Al2BRu2Sr2 (space group I4/mmm) by r2SCAN => net moment 0.0 μB/atom
I2Sb2V (space group P-3m1) by r2SCAN+rVV10 => net moment 0.0 μB/atom
BaHLuO2 (space group Imma) by HSEsol => net moment 0.0 μB/atom
Hg4MgNi (space group Cmmm) by r2SCAN => net moment 0.0 μB/atom
NbXeF7 (space group P21/c) by r2SCAN+rVV10 => net moment 0.0 μB/atom
Nb5Re3 (space group Im-3m) by r2SCAN => net moment 0.0 μB/atom
ZnIn3P4 (space group P-43m) by r2SCAN+rVV10 => net moment 0.0 μB/atom
AuGaS2 (space group Ibam) by HSE06+D3 => net moment 0.0 μB/atom
BaPb2Se2Te (space group P-3m1) by r2SCAN+rVV10 => net moment 0.0 μB/atom
Cu2Se4SiSr (space group P3_121) by r2SCAN+rVV10 => net moment 0.0 μB/atom
BiLu3O8Rb4 (space group P6_3/mmc) by r2SCAN+rVV10 => net moment 0.0 μB/atom
TaTe4Ti (space group P2/m) by r2SCAN+D4 => net moment 0.0 μB/atom
ZrVReO8 (space group P21) by r2SCAN+rVV10 => net moment 0.0 μB/atom
N6TaY5 (space group C2/c) by r2SCAN => net moment 0.0 μB/atom
Bi3O6Sc (space group R-3) by r2SCAN => net moment 0.0 μB/atom
CuLiTe2Zn (space group R3m) by r2SCAN => net moment 0.0 μB/atom
TiRuTe (space group F-43m) by r2SCAN+rVV10 => net moment 0.0 μB/atom
Ti7Sn3O20 (space group Cmmm) by HSE06 => net moment 0.0 μB/atom
In4Ga2O9 (space group Cmcm) by r2SCAN => net moment 0.0 μB/atom
AsCaPd (space group I4_1md) by r2SCAN+rVV10 => net moment 0.0 μB/atom
LaMgO6SrTa (space group Pc) by r2SCAN => net moment 0.0 μB/atom
Te2TiTl (space group P6_3/mmc) by r2SCAN (remark: the magnetic order is undecided) => net moment 0.2 μB/atom
AlCd3Pd4 (space group P4/mmm) by r2SCAN => net moment 0.0 μB/atom
BiIn2Ni3 (space group P6/mmm) by r2SCAN => net moment 0.0 μB/atom